Calculated properties

| formula | space group | system | functional | remark | γ_surf [J/m²] |
|---|---|---|---|---|---|
| Al4P2AsSb | P3m1 | (11-20) surface, 10.0 Å film | DFT-HSE06 | - | 0.63 |
| cotunnite PbCl2 | - | (0 0 1)-oriented surface, 10.0 Å thick film | PET-MAD-S 1.6 (machine-learned potential) | - | 0.32 |
| tetragonal Mg4Ag5Bi | P4/mmm | (1 1 0)-oriented surface, 9.5 Å thick film | DFT (LDA) | doubtful: it includes the strain energy of another functional's geometry | 1.00 |
| orthorhombic Sr2Si | Pnma | (1 1 0)-oriented surface, 8.6 Å thick film | rSCAN | doubtful: it includes the strain energy of another functional's geometry | 0.62 |
| monoclinic HfTa2MoC4 | C2/m | (0 1 0)-oriented surface, 7.9 Å thick film | rMS-RPBEl | doubtful: it includes the strain energy of another functional's geometry | 3.11 |
| tetragonal Hf4TiC5 | I4/m | (1 0 0)-oriented surface, 3.6 Å thick film | DFT-HSE06 | doubtful: it includes the strain energy of another functional's geometry | 2.62 |
| monoclinic InAl2N3 | Cc | (0 1 0)-oriented surface, 14.6 Å thick film | SG4 | doubtful: it includes the strain energy of another functional's geometry | 1.97 |
| cubic TiNb3 | Fm-3m | (1 1 0)-oriented surface, 4.6 Å thick film | r2SCAN+SOC | - | 2.09 |